crystal, symmetry, system, method, E_form [eV per atom]
InSbO4, P21/c, no spin, r²SCAN, -1.72
ScAl₇N₈, Cm, -, HSE06, -1.50
YPt₂Al₂, I4/mmm, -, r²SCAN, -1.22
CsTaS₃, P6₃mc, -, r2SCAN+rVV10, -1.36